* ZrAg₂ (I4/mmm, tetragonal): DFT-PBEsol density of states within about 0.2 eV of the Fermi level 0.534 states/eV per atom, mean Fermi velocity 2.531 10⁵ m/s
* TaWSSe₃ (P3m1, trigonal): rev-vdW-DF2 density of states within about 0.2 eV of the Fermi level 0.449 states/eV per atom
* Cr₆Cu₂CN (Fm3̄m, cubic), +3.6% biaxial strain in the (111) plane: DFT (LDA) density of states within about 0.2 eV of the Fermi level 1.335 states/eV per atom
* Ni3In2S2 (R-3m): DFT (LDA) density of states within about 0.2 eV of the Fermi level 0.448 states/eV per atom
* Heusler LiAg₂In (Fm3̄m, cubic), -1% uniaxial strain along [111]: DFT (LDA) density of states within about 0.2 eV of the Fermi level 0.279 states/eV per atom, mean Fermi velocity 12.38 10⁵ m/s
* Ba₂NbSnO₆ (P4/mmm, tetragonal), +1.5% biaxial strain in the (001) plane: DFT-PBE density of states within about 0.2 eV of the Fermi level 0.109 states/eV per atom, mean in-plane stress, positive in tension 4.013 GPa
* AuCuSn2 (P-6m2), -0.8% biaxial strain in the (0001) plane: RPBE density of states within about 0.2 eV of the Fermi level 0.356 states/eV per atom
* WReS2Te2 (P-6m2): vdW-DF-C09 density of states within about 0.2 eV of the Fermi level 0.302 states/eV per atom
* Ga2AsBi (P-4m2), at 1 GPa: DFT (LDA) density of states within about 0.2 eV of the Fermi level 0.396 states/eV per atom, mean Fermi velocity 10.52 10⁵ m/s
* Ag₂PbPBr (Cmmm, orthorhombic): DFT (LDA) density of states within about 0.2 eV of the Fermi level 0.344 states/eV per atom
* PdMoTe₄ (P3̄m1, trigonal), at 2 GPa: rev-vdW-DF2 density of states within about 0.2 eV of the Fermi level 0.621 states/eV per atom
* simple cubic Bi (Pm-3m): DFT-PBEsol density of states within about 0.2 eV of the Fermi level 0.563 states/eV per atom
* AgPd₂Sn (F4̄3m, cubic): DFT (LDA) density of states within about 0.2 eV of the Fermi level 0.421 states/eV per atom, mean Fermi velocity 8.700 10⁵ m/s
* Sc₆In₂CN (Fm3̄m, cubic): DFT-r2SCAN density of states within about 0.2 eV of the Fermi level 0.343 states/eV per atom
* TaNbC₂ (P6̄m2, hexagonal): DFT-PBE density of states within about 0.2 eV of the Fermi level 0.461 states/eV per atom
* hcp Fe (P6₃/mmc, hexagonal), +3% uniaxial strain along [11-20]: DFT-PBEsol (remark: doubtful) density of states within about 0.2 eV of the Fermi level 1.266 states/eV per atom, mean Fermi velocity 3.536 10⁵ m/s
* RuSi₂ (Fm3̄m, cubic), on the lattice of NiSi2: MS2 density of states within about 0.2 eV of the Fermi level 0.607 states/eV per atom, mean Fermi velocity 6.538 10⁵ m/s
* θ-CuGa2 (P4/mmm), +1.5% uniaxial strain along [110], other dimensions held: DFT (LDA) density of states within about 0.2 eV of the Fermi level 0.247 states/eV per atom, mean Fermi velocity 11.31 10⁵ m/s, energy relative to the unstrained cell 1.819 meV/atom, uniaxial stress, positive in tension 2.498 GPa
* MnCuAl₂ (P4/mmm, tetragonal): DFT-r2SCAN density of states within about 0.2 eV of the Fermi level 0.383 states/eV per atom, mean Fermi velocity 5.597 10⁵ m/s, spin polarisation near the Fermi level -15.31 %, largest spin moment on one atom 2.891 μB
* shandite-type Ni₃Pb₂Se₂ (R3̄m, rhombohedral), +1.5% biaxial strain in the (10-10) plane: DFT-r2SCAN density of states within about 0.2 eV of the Fermi level 0.493 states/eV per atom, energy relative to the unstrained cell 2.100 meV/atom, mean in-plane stress, positive in tension 1.206 GPa
* rock-salt SnSb (Fm3̄m, cubic): DFT-PBEsol (remark: doubtful) density of states within about 0.2 eV of the Fermi level 0.449 states/eV per atom
* Mn₃GaN (Pm3̄m, cubic): revPBE density of states within about 0.2 eV of the Fermi level 0.779 states/eV per atom, spin polarisation near the Fermi level -26.38 %, largest spin moment on one atom 1.213 μB; vs observed: ordered moment = 2.34 μB (cubic, for Mn, 4.2 K)
* ThPt₂Si₂ (I4/mmm, tetragonal): DFT (LDA) density of states within about 0.2 eV of the Fermi level 0.503 states/eV per atom
* CuAl2-type Ta₂Ni: WC density of states within about 0.2 eV of the Fermi level 0.991 states/eV per atom